cubic Rb4MoS4 (P-43m, no. 215) | DFT-PBEsol (remark: without LO-TO splitting) | highest zone-center phonon frequency: 367 cm-1
triclinic CH3N3O2Se (P-1, no. 2), P = 4 GPa | rVV10 (remark: without LO-TO splitting) | highest zone-center phonon frequency: 3128 cm-1
tetragonal MnCo2Ni (P4/mmm, no. 123) | PET-OMat-S (machine-learned potential) (remark: not the ground state; without LO-TO splitting) | highest zone-center phonon frequency: 237 cm-1
tetragonal KLiSn4Br10 (I422, no. 97) | MACE-MPA-0 (machine-learned potential) (remark: without LO-TO splitting) | highest zone-center phonon frequency: 178 cm-1
tetragonal V5RhZn2 (P-4m2, no. 115) | MACE-MPA-0 (machine-learned potential) (remark: without LO-TO splitting) | highest zone-center phonon frequency: 210 cm-1
monoclinic ordered Ca0.2Sr0.8O (C2/m, no. 12) | PET-MAD-S 1.6 (machine-learned potential) (remark: without LO-TO splitting) | highest zone-center phonon frequency: 428 cm-1
tetragonal V3Mo4 (I4/mmm, no. 139) | PET-OMAD-S (machine-learned potential) (remark: without LO-TO splitting) | highest zone-center phonon frequency: 292 cm-1
trigonal Ru3NiGa2 (P-3m1, no. 164) | PET-OMat-S (machine-learned potential) (remark: without LO-TO splitting) | highest zone-center phonon frequency: 245 cm-1